[DFT (PBEsol)] KNaAg2Se2 (P-3m1) (remark: without LO-TO splitting): highest optical phonon frequency at Γ = 168 cm^-1
[hybrid DFT (HSE06)] lanthanum lutetium selenide LaLuSe3 (Pnma) (remark: without LO-TO splitting): highest optical phonon frequency at Γ = 206 cm^-1
[DFT (PBEsol)] K4H3F (I4/mmm) (remark: without LO-TO splitting): highest optical phonon frequency at Γ = 636 cm^-1
[DFT (PBEsol)] Ag2CuSbTe4 (I-42m) (remark: without LO-TO splitting): highest optical phonon frequency at Γ = 179 cm^-1
[HISS] LiC2O2 (C2/m), +2% biaxial strain in the (010) plane, other dimensions held (remark: without LO-TO splitting): highest optical phonon frequency at Γ = 1944 cm^-1
[DFT (PBEsol)] HgZn2Te3 (P3m1) (remark: without LO-TO splitting): highest optical phonon frequency at Γ = 185 cm^-1
[MACE-MPA-0 (machine-learned potential)] AgCu2SbTe4 (I-42m), +1.5% biaxial strain in the (110) plane (remark: without LO-TO splitting): highest optical phonon frequency at Γ = 151 cm^-1
[r²SCAN+D3(BJ)] As2S3 (Pnma) (remark: without LO-TO splitting): highest optical phonon frequency at Γ = 403 cm^-1